formula  symmetry  case  functional  d(Si–Al) for the 4 closest Al atoms [Å]  Si–Al stretching force constant for the 4 nearest Al neighbors [eV/Å²]
zinc-blende AlP  F-43m  Si on P's site, charge -1  r²SCAN  2.38  8.1